crystal & symmetry & case & theory & remark & result \\
\hline
alpha-quartz silica & P3221 & Al_Si–C_Si pair, charge 0, C1 symmetry, atom: the defect's C, with 3 O as neighbours & DFT-r2SCAN & - & single-atom (Einstein) wavenumber (stiffest axis, with all other atoms held) 1384 cm-1; single-atom (Einstein) wavenumber (middle axis, with all other atoms held) 1202 cm-1; single-atom (Einstein) wavenumber (softest axis, with all other atoms held) 692 cm-1 \\
amorphous Ta2O5 with 4.7 OH/nm² & - & reaction [C2H3O2]H* + Hf(NMe2)4 → [C2H3O2]Hf(NMe2)3* + HNMe2 (Hf(NMe2)4 = tetrakis(dimethylamido)hafnium) at a full inhibitor layer of acetic acid (bound by AcOH + OH* → C2H3O2* + H2O; 3.9 per nm²), less one molecule per cell,, surface cell area 1.27 nm², p = 10 Pa & transition-state theory on HSE06-D3(BJ)//r²SCAN+rVV10 & not checked against measurements; one patch of a glass that a learned potential made; the slab has a lower form; with estimated vibrations & log10 of the rate constant of the reaction from the adsorbed state in s⁻¹ (250 °C) 10.1 \\
bare Ru(0001) & - & C atom (in C12H13Ru; bonded to 2 H and 2 C; one of 2 alike) of reacted (benzene)(1,3-cyclohexadiene)ruthenium (split into C12H13Ru (on Ru) and H (on Ru)), coverage 0.99 per nm² & r²SCAN ΔSCF on r²SCAN+rVV10 geometries & not checked against measurements; other products may be lower; the hole is probably overscreened in this small cell; a charge-transfer final state, so the main line may lie higher & core-level C 1s binding-energy shift (relative to C bonded to 2 H and 2 C in gaseous Ru(C6H6)(chd), after adding the adsorbate-free surface's work function) 0.32 eV; final-state (screening) part of the C 1s shift (relative to C bonded to 2 H and 2 C in gaseous Ru(C6H6)(chd), after adding the adsorbate-free surface's work function) -1.59 eV \\
gas-phase dissociation Nb(NtBu)Cl2⁻ → Nb(NtBu)Cl⁻ + Cl & - & - & ωB97M-V//ωB97X-D3(BJ) & not checked against measurements; a ground state's spin is unsure & dissociation energy at 0 K 5.24 eV \\
elementary step CH3N(C)CH2* + O* → CH3N(C)CH* + OH* on Ni(111) & - & - & r²SCAN+rVV10//rev-vdW-DF2 & not checked against measurements & reaction energy (each species adsorbed separately) 0.16 eV \\
the gas-phase dissociative ionization e⁻ + HfMe(NMe2) → Hf(NMe2)⁺ + CH3 + 2 e⁻ & - & - & CCSD(T)//ωB97X-D3(BJ) & not checked against measurements; the spin-orbit correction may lower a closed shell slightly too much; spin-contaminated & thermochemical threshold energy at 0 K 8.98 eV \\
thermal AB-cycle ALD of CoSi (A = Co(CO)3(NO), B = Si2H6) on Co/Si-terminated CoSi(100) & - & doses: 10 Pa for 2 s then 100 Pa for 10 s, with 5 s purges & a mean-field microkinetic model on rev-vdW-DF2 (worse than guessing on published processes) & this model missed its lab check; growth from the precursor alone may be false; the model has no sink for the precursor's carbon, so any that stays limits growth; saturation is unsure, as dense layers rebuild the surface; unlimited, CVD-like growth from an endless supply of gas, off the film's composition, with solid SiO2 favoured; the amount may depend on the film's assumed reach; the precursor alone deposits more if its residues can form a compound & net Co growth per cycle (400 °C) 8.0 atoms/nm²; net Si growth per cycle (400 °C) 16 atoms/nm² \\
Ir(C2H5)Cl2* → IrCl2* + C2H5* on Ir(111) & - & - & RPBE//rev-vdW-DF2 & only an estimate, as no saddle converged & activation barrier from the adsorbed reactant 0.57 eV \\
(Gd, F)-codoped Hf0.5Zr0.5O2 in the antipolar Pbca structure (3.12% cation and 1.56% anion substitution, respectively) & - & stress-free, Zr16Hf15GdO63F SQS supercell, one configuration & DFT-PBEsol & not checked against measurements & energy relative to the polar Pca21 phase -12.1 meV per formula unit \\
amorphous InZnO_x (In/Zn = 5/1) & - & O atom (bonded to 4 In; 3.98 Å from the defect) at an O vacancy (charge 0; the missing O was bonded to 3 In; nearest metals In at 1.9 Å, In at 2.5 Å, In at 2.5 Å, In at 3.1 Å and In at 3.3 Å) & DFT-r2SCAN & such values missed their lab check; a learned potential made the glass; it may ionize in a larger cell & quadrupole coupling C_Q of ¹⁷O -1.50 MHz; field-gradient asymmetry η 0.53 \\
anatase titanium dioxide & I41/amd & point defect Co_Ti, lowest formation energy configuration for each q & DFT-HSE06 & the supercell may bias an open shell's anisotropy; not checked against measurements & slope of the formation energy with tensile biaxial strain in the (001) plane (charge -1, Fermi level at the valence band top) -55 meV/%; slope of the formation energy with tensile strain under uniaxial stress along [100] (charge -1, Fermi level at the valence band top, minimum over orientations) -37 meV/%; slope of the formation energy with tensile strain under uniaxial stress along [100] (charge -1, Fermi level at the valence band top, maximum over orientations) -6 meV/% \\
β-Si3N4(0001) with 6.0 OH and 6.0 NH per nm² & - & pyridine adsorbed, 1.50 nm² cell, gas at 10 Pa & transition-state theory on HSE06-D3(BJ)//r²SCAN+rVV10 & not checked against measurements; the slab has a lower form & log10 of the equilibrium fractional coverage by the intact molecule, ignoring reactions (250 °C) -4.9 \\